Calculated properties

I–Si bond cleavage in adsorbed SiI on Mo(321), leaving I* and Si* by harmonic transition-state theory on rev-vdW-DF2 (remark: this method missed its lab check on barriers; the saddle is mainly another motion than the bond's breaking) -> log10 k_f(200 °C) in s⁻¹ 11.2, log10 k_f(300 °C) in s⁻¹ 11.4, log10 k_f(400 °C) in s⁻¹ 11.5, log10 of the backward rate constant in site⁻¹ s⁻¹ at 300 °C and unit coverages -8.4
the reaction Ni(PF3)* → Ni* + PF3* on Ni/Si-terminated NiSi(111) by harmonic transition-state theory on r2SCAN+rVV10//rev-vdW-DF2 (remark: the same calculation in rev-vdW-DF2 missed its lab check on barriers) -> log10 k_f(200 °C) in s⁻¹ 1.7, log10 k_f(300 °C) in s⁻¹ 3.6, log10 k_f(400 °C) in s⁻¹ 4.9, log10 of the backward rate constant in site⁻¹ s⁻¹ at 300 °C and unit coverages 11.3
dissociation of adsorbed CH3CH2CH2CH2 into adsorbed CH3CH2CH2CH and H on Co(0001) by harmonic transition-state theory on optB88-vdW//rev-vdW-DF2 (remark: the same calculation in rev-vdW-DF2 missed its lab check on barriers) -> log10 k_f(200 °C) in s⁻¹ 8.6, log10 k_f(300 °C) in s⁻¹ 9.4, log10 k_f(400 °C) in s⁻¹ 10.0, log10 of the backward rate constant in site⁻¹ s⁻¹ at 300 °C and unit coverages 7.7
the reaction SiF2* → SiF* + F* on Si-terminated NiSi2(111) by harmonic transition-state theory on optB88-vdW//rev-vdW-DF2 (remark: the same calculation in rev-vdW-DF2 missed its lab check on barriers) -> log10 k_f(200 °C) in s⁻¹ 5.6, log10 k_f(300 °C) in s⁻¹ 6.8, log10 k_f(400 °C) in s⁻¹ 7.6, log10 of the backward rate constant in site⁻¹ s⁻¹ at 300 °C and unit coverages 6.3, reactive sticking coefficient at 300 °C (log10) 0.0
surface step Al(acac)Cl2(ads) → Al(acac)Cl(ads) + Cl(ads) on IrAl(110) (Al/Ir termination), acac: acetylacetonate by harmonic transition-state theory on optB88-vdW//rev-vdW-DF2 (remark: the same calculation in rev-vdW-DF2 missed its lab check on barriers) -> log10 k_f(200 °C) in s⁻¹ 8.5, log10 k_f(300 °C) in s⁻¹ 9.2, log10 k_f(400 °C) in s⁻¹ 9.7, log10 of the backward rate constant in site⁻¹ s⁻¹ at 300 °C and unit coverages 6.6, reactive sticking coefficient at 300 °C (log10) 0.0
surface reaction Al(acac)Cl(ads) → AlCl(ads) + acac(ads) on the Al/Sc termination of Al3Sc(111), acac: acetylacetonate by harmonic transition-state theory on rev-vdW-DF2 (remark: this method missed its lab check on barriers; DFT didn't follow the whole path) -> log10 k_f(200 °C) in s⁻¹ 5.7, log10 k_f(300 °C) in s⁻¹ 6.9, log10 k_f(400 °C) in s⁻¹ 7.7, log10 of the backward rate constant in site⁻¹ s⁻¹ at 300 °C and unit coverages 7.2
dissociation of adsorbed CHCH2CHC into adsorbed CCH2CHC and H on Rh(211) by harmonic transition-state theory on rev-vdW-DF2 (remark: this method missed its lab check on barriers) -> log10 k_f(200 °C) in s⁻¹ 9.2, log10 k_f(300 °C) in s⁻¹ 9.9, log10 k_f(400 °C) in s⁻¹ 10.4, log10 of the backward rate constant in site⁻¹ s⁻¹ at 300 °C and unit coverages 5.3
the reaction Al(CH3)(Cp)* → Al(Cp)* + CH3* on Al-terminated θ-CuAl2(001) by harmonic transition-state theory on optB88-vdW//rev-vdW-DF2 (remark: the same calculation in rev-vdW-DF2 missed its lab check on barriers; a bond is so stretched that an adsorbate may be little more than its pieces; the barrier may be far too high, as the path may not begin at the reactant's lowest pose; the path may not begin at the reactant's pose) -> log10 k_f(200 °C) in s⁻¹ 7.4, log10 k_f(300 °C) in s⁻¹ 8.6, log10 k_f(400 °C) in s⁻¹ 9.4
the reaction Ir(EtCp)(chd)* + O* → Ir(cyclo[CH2CHCHCHCHCH])(EtCp)* + OH* on Ir(211), chd: 1,3-cyclohexadiene by harmonic transition-state theory on optB88-vdW//rev-vdW-DF2 (remark: the same calculation in rev-vdW-DF2 missed its lab check on barriers; a much lower path may exist) -> log10 of the site-normalized forward rate constant in s⁻¹ at unit coverages, 200 °C -7.3, log10 of the site-normalized forward rate constant in s⁻¹ at unit coverages, 300 °C -3.9, log10 of the site-normalized forward rate constant in s⁻¹ at unit coverages, 400 °C -1.4, log10 of the backward rate constant in site⁻¹ s⁻¹ at 300 °C and unit coverages -12.0
reaction cyclo[CCCHCHCH]* → CCHCHCHC* on Si-terminated ZrSi2(021) (axes c < a < b) by harmonic transition-state theory on rev-vdW-DF2 (remark: this method missed its lab check on barriers; the saddle has no imaginary mode on a rigid slab) -> log10 k_f(200 °C) in s⁻¹ 1.3, log10 k_f(300 °C) in s⁻¹ 3.4, log10 k_f(400 °C) in s⁻¹ 4.8, log10(k_−1/s⁻¹), reverse step, T = 300 °C 10.2
the reaction cyclo[C(C(CH2)(CH3))CHCHC(CH3)CHCH]* + O* → cyclo[C(C(CH)(CH3))CHCHC(CH3)CHCH]* + OH* on Ru(10-11) by harmonic transition-state theory on r2SCAN+rVV10//rev-vdW-DF2 (remark: the same calculation in rev-vdW-DF2 missed its lab check on barriers) -> log10 of the site-normalized forward rate constant in s⁻¹ at unit coverages, 200 °C -0.6, log10 of the site-normalized forward rate constant in s⁻¹ at unit coverages, 300 °C 1.9, log10 of the site-normalized forward rate constant in s⁻¹ at unit coverages, 400 °C 3.6, log10 of the backward rate constant in site⁻¹ s⁻¹ at 300 °C and unit coverages 4.3
the reaction AlH(CH3)F* → AlHF* + CH3* on Al-terminated γ-TiAl(110) by harmonic transition-state theory on r2SCAN+rVV10//rev-vdW-DF2 (remark: the same calculation in rev-vdW-DF2 missed its lab check on barriers; the slab's lower magnetic state isn't used) -> log10 k_f(200 °C) in s⁻¹ 3.8, log10 k_f(300 °C) in s⁻¹ 5.5, log10 k_f(400 °C) in s⁻¹ 6.6, log10 of the backward rate constant in site⁻¹ s⁻¹ at 300 °C and unit coverages 10.0, reactive sticking coefficient at 300 °C (log10) 0.0
the reaction SiCl2N(CH3)2* → SiClN(CH3)2* + Cl* on Si-terminated tetragonal WSi2(112) by harmonic transition-state theory on rev-vdW-DF2 (remark: this method missed its lab check on barriers) -> log10 k_f(200 °C) in s⁻¹ 10.5, log10 k_f(300 °C) in s⁻¹ 10.9, log10 k_f(400 °C) in s⁻¹ 11.2, log10 of the backward rate constant in site⁻¹ s⁻¹ at 300 °C and unit coverages 9.6
COH* dissociation into OH* and C* on the Al-terminated Al3Ta(110) surface by harmonic transition-state theory on r2SCAN+rVV10//rev-vdW-DF2 (remark: the same calculation in rev-vdW-DF2 missed its lab check on barriers) -> log10 k_f(200 °C) in s⁻¹ 8.5, log10 k_f(300 °C) in s⁻¹ 9.2, log10 k_f(400 °C) in s⁻¹ 9.7
the reaction SiBr2I* → SiBrI* + Br* on Si-terminated TiSi(210) (axes b < c < a) by harmonic transition-state theory on rev-vdW-DF2 (remark: this method missed its lab check on barriers; the saddle is mainly another motion than the bond's breaking) -> log10 k_f(200 °C) in s⁻¹ 11.8, log10 k_f(300 °C) in s⁻¹ 11.9, log10 k_f(400 °C) in s⁻¹ 12.0, log10 of the backward rate constant in site⁻¹ s⁻¹ at 300 °C and unit coverages 9.4
the reaction Zn(Me-amd)* → Zn* + Me-amd* on Ni(111), Me-amd: N,N'-dimethylacetamidinate by harmonic transition-state theory on RPBE//rev-vdW-DF2 -> log10 k_f(200 °C) in s⁻¹ 2.5, log10 k_f(300 °C) in s⁻¹ 4.0, log10 k_f(400 °C) in s⁻¹ 5.2, log10 of the backward rate constant in site⁻¹ s⁻¹ at 300 °C and unit coverages 4.0
the reaction SiH3F* → SiH3* + F* on Ni-terminated δ-Ni2Si(100) (axes b < a < c) by harmonic transition-state theory on RPBE//rev-vdW-DF2 (remark: it probably has a faster way to split; only an estimate, as no saddle converged) -> log10 k_f(200 °C) in s⁻¹ 2.0, log10 k_f(300 °C) in s⁻¹ 3.7, log10 k_f(400 °C) in s⁻¹ 5.0, log10 of the backward rate constant in site⁻¹ s⁻¹ at 300 °C and unit coverages 6.4, reactive sticking coefficient at 300 °C (log10) -2.5
reaction of adsorbed NH3 with adsorbed Cl to give adsorbed NH2 and HCl on silicon-terminated IrSi(011) (lattice constants b < a < c) by harmonic transition-state theory on optB88-vdW//rev-vdW-DF2 (remark: the same calculation in rev-vdW-DF2 missed its lab check on barriers) -> log10 of the site-normalized forward rate constant in s⁻¹ at unit coverages, 200 °C 1.3, log10 of the site-normalized forward rate constant in s⁻¹ at unit coverages, 300 °C 3.6, log10 of the site-normalized forward rate constant in s⁻¹ at unit coverages, 400 °C 5.2, log10 of the backward rate constant in site⁻¹ s⁻¹ at 300 °C and unit coverages 12.5
reaction Ru(tmm)(CO)* → Ru(CO)* + tmm* on Al-terminated RuAl(100), tmm: trimethylenemethane by harmonic transition-state theory on rev-vdW-DF2 (remark: this method missed its lab check on barriers; DFT didn't follow the whole path; an earlier saddle may be higher) -> log10 k_f(200 °C) in s⁻¹ 2.0, log10 k_f(300 °C) in s⁻¹ 3.7, log10 k_f(400 °C) in s⁻¹ 4.9, log10 of the backward rate constant in site⁻¹ s⁻¹ at 300 °C and unit coverages 3.9
elementary step *NO → *N + *O on the Al/Rh-terminated (110) surface of RhAl by harmonic transition-state theory on optB88-vdW//rev-vdW-DF2 (remark: the same calculation in rev-vdW-DF2 missed its lab check on barriers) -> log10 k_f(200 °C) in s⁻¹ 9.5, log10 k_f(300 °C) in s⁻¹ 10.0, log10 k_f(400 °C) in s⁻¹ 10.3, log10 of the backward rate constant in site⁻¹ s⁻¹ at 300 °C and unit coverages -10.8
SiCl2F* dissociation to SiClF* + Cl* over the Ru/Si-terminated CsCl-type RuSi(110) slab by harmonic transition-state theory on r2SCAN+rVV10//rev-vdW-DF2 (remark: the same calculation in rev-vdW-DF2 missed its lab check on barriers; the saddle is mainly another motion than the bond's breaking) -> log10 k_f(200 °C) in s⁻¹ 2.9, log10 k_f(300 °C) in s⁻¹ 4.7, log10 k_f(400 °C) in s⁻¹ 6.0, log10 of the backward rate constant in site⁻¹ s⁻¹ at 300 °C and unit coverages 8.5
reaction Mo(CH3NCH2)(N(CH3)2)* → Mo(N(CH3)2)* + CH3NCH2* on Mo/N-terminated β-Mo2N(001) by harmonic transition-state theory on RPBE//rev-vdW-DF2 (remark: the saddle has no imaginary mode on a rigid slab) -> log10 k_f(200 °C) in s⁻¹ -1.3, log10 k_f(300 °C) in s⁻¹ 1.2, log10 k_f(400 °C) in s⁻¹ 3.1, log10 of the backward rate constant in site⁻¹ s⁻¹ at 300 °C and unit coverages 7.2
dissociation of adsorbed HCN into adsorbed CN and H on the Hf/N-terminated HfN(100) surface by harmonic transition-state theory on optB88-vdW//rev-vdW-DF2 (remark: the same calculation in rev-vdW-DF2 missed its lab check on barriers; the program warned about an electronic state) -> log10 k_f(200 °C) in s⁻¹ 5.4, log10 k_f(300 °C) in s⁻¹ 6.8, log10 k_f(400 °C) in s⁻¹ 7.8, log10 of the backward rate constant in site⁻¹ s⁻¹ at 300 °C and unit coverages 0.8
SiCl3CH3_ads → SiCl2CH3_ads + Cl_ads on silicon-terminated TiSi2(111) with the C54 structure by harmonic transition-state theory on optB88-vdW//rev-vdW-DF2 (remark: the same calculation in rev-vdW-DF2 missed its lab check on barriers) -> log10 k_f(200 °C) in s⁻¹ 4.1, log10 k_f(300 °C) in s⁻¹ 5.5, log10 k_f(400 °C) in s⁻¹ 6.5, log10 of the backward rate constant in site⁻¹ s⁻¹ at 300 °C and unit coverages 2.5, reactive sticking coefficient at 300 °C (log10) -6.6
the reaction CH3N(CH3)NH* → N(CH3)2* + NH* on N-terminated ε-TaN(10-11) by harmonic transition-state theory on RPBE//rev-vdW-DF2 -> log10 k_f(200 °C) in s⁻¹ 13.0, log10 k_f(300 °C) in s⁻¹ 13.1, log10 k_f(400 °C) in s⁻¹ 13.1, log10 of the backward rate constant in site⁻¹ s⁻¹ at 300 °C and unit coverages -13.0
formation of CH4* and Si* from SiCH3* and H* on the Si-terminated PtSi (011) facet (axis convention b < a < c) by harmonic transition-state theory on RPBE//rev-vdW-DF2 -> log10 of the site-normalized forward rate constant in s⁻¹ at unit coverages, 200 °C -8.7, log10 of the site-normalized forward rate constant in s⁻¹ at unit coverages, 300 °C -4.9, log10 of the site-normalized forward rate constant in s⁻¹ at unit coverages, 400 °C -2.3, log10 of the backward rate constant in site⁻¹ s⁻¹ at 300 °C and unit coverages -2.4
the reaction BH2Br* → BHBr* + H* on W(110) by harmonic transition-state theory on rev-vdW-DF2 (remark: this method missed its lab check on barriers) -> log10 k_f(200 °C) in s⁻¹ 9.4, log10 k_f(300 °C) in s⁻¹ 10.2, log10 k_f(400 °C) in s⁻¹ 10.8, log10 of the backward rate constant in site⁻¹ s⁻¹ at 300 °C and unit coverages 8.6, reactive sticking coefficient at 300 °C (log10) 0.0
surface reaction cyclo[CH2CH2CH2CH2CH](ads) → cyclo[CH2CH2CH2CHCH](ads) + H(ads) on CoSi(100) with mixed Co/Si termination by harmonic transition-state theory on optB88-vdW//rev-vdW-DF2 (remark: the same calculation in rev-vdW-DF2 missed its lab check on barriers) -> log10 k_f(200 °C) in s⁻¹ 7.2, log10 k_f(300 °C) in s⁻¹ 8.3, log10 k_f(400 °C) in s⁻¹ 9.0, log10 of the backward rate constant in site⁻¹ s⁻¹ at 300 °C and unit coverages 7.3
dissociation of adsorbed SiH3Cl into adsorbed SiH2Cl and H on the Co/Si-terminated CoSi2(110) surface by harmonic transition-state theory on r2SCAN+rVV10//rev-vdW-DF2 (remark: the same calculation in rev-vdW-DF2 missed its lab check on barriers; it probably has a faster way to split; the saddle is mainly another motion than the bond's breaking) -> log10 k_f(200 °C) in s⁻¹ 11.4, log10 k_f(300 °C) in s⁻¹ 11.5, log10 k_f(400 °C) in s⁻¹ 11.6, log10 of the backward rate constant in site⁻¹ s⁻¹ at 300 °C and unit coverages 1.7, reactive sticking coefficient at 300 °C (log10) -0.2
SiBrI2* → SiBrI* + I* on the Si-terminated tetragonal MoSi2(112) surface by harmonic transition-state theory on rev-vdW-DF2 (remark: this method missed its lab check on barriers; the surface itself rearranges) -> log10 k_f(200 °C) in s⁻¹ 9.1, log10 k_f(300 °C) in s⁻¹ 9.7, log10 k_f(400 °C) in s⁻¹ 10.2, log10 of the backward rate constant in site⁻¹ s⁻¹ at 300 °C and unit coverages 5.6
CH2CH* → CH2C* + H* on the Si-terminated NbSi2(10-12) surface by harmonic transition-state theory on RPBE//rev-vdW-DF2 (remark: the barrier may be far too high, as the path may not begin at the reactant's lowest pose) -> log10 k_f(200 °C) in s⁻¹ 4.2, log10 k_f(300 °C) in s⁻¹ 5.7, log10 k_f(400 °C) in s⁻¹ 6.9, log10 of the backward rate constant in site⁻¹ s⁻¹ at 300 °C and unit coverages 5.9
dissociation of adsorbed COH into adsorbed CO and H on the Al/Ni-terminated NiAl(110) surface by harmonic transition-state theory on RPBE//rev-vdW-DF2 -> log10 k_f(200 °C) in s⁻¹ 1.0, log10 k_f(300 °C) in s⁻¹ 3.0, log10 k_f(400 °C) in s⁻¹ 4.5, log10 of the backward rate constant in site⁻¹ s⁻¹ at 300 °C and unit coverages -8.6